Simulation summary

Calculations on Fe$_{2}$Co$_{3}$Pd (#99) with r2SCAN yield a D$_{calc}$ of 9.054 g/cm³, a mean nearest-neighbour distance of 2.457 Å, a unit-cell edge length a of 2.798 Å, a c of 9.252 Å and a ⟨d⟩ from the Pd site to its 12 NNs of 2.696 Å.

Calculations on W$_{3}$Te$_{5}$Se (#8) with rVV10 (remark: without LO-TO splitting) yield a highest-frequency Γ mode without LO–TO splitting of 243 cm-1.

With r2SCAN, we obtain for CdZn4S2Te3 (R3m) (-1.6% biaxial strain in the (10-10) plane) a cell volume per atom of 25.6 A^3/atom.

With r2SCAN, we obtain for NaRhF6 (R-3) (-2.4% biaxial strain in the (0001) plane) (remark: without LO-TO splitting) a highest-frequency Γ mode without LO–TO splitting of 653 cm-1.

Calculations on Cs$_{2}$AuBr (#166) (in the Cs$_{2}$AuCl lattice) with HSE06 yield a computed bandgap energy of 3.43 eV.

With r2SCAN, we obtain for CaSn$_{2}$As (#123) a lowest zone-centre optic mode frequency (negative when imaginary) of 23.02 cm-1.

Calculations on Ca2Mg2PAsI2 (P2/m) with PET-MAD-S 1.6+D3(BJ) (machine-learned potential) yield an incompressibility of 37 GPa.

With r2SCAN, we obtain for Mg$_{2}$STe (#160) a unit-cell edge length a of 4.269 Å, a c of 21.10 Å, a D$_{calc}$ of 3.115 g/cm³, a mean nearest-neighbour distance of 2.539 Å and a minimum distance from Mg to any other atom of 2.444 Å.

With WC, we obtain for CaNbO$_{3}$ (#167) a density of states within about 0.4 eV of the Fermi energy of 0.334 states/eV per atom.

Calculations on Mg$_{2}$SnSiN$_{4}$ (#121) (-4.5% axial strain in the [100] direction) with r2SCAN+D3(BJ) yield a cell volume per atom of 11.8 A^3/atom.

Calculations on Hf$_{2}$SnSe$_{6}$ (#164) with N12-SX yield a computed minimum direct band gap of 1.810 eV.

With AM05, we obtain for Ti$_{2}$Rh (#139) (-3.6% equibiaxial strain in (001)) (remark: doubtful: the average over energy may be far from the value at the Fermi level itself, and can even change the other way) a density of states within about 0.2 eV of the Fermi energy of 0.441 states/eV per atom.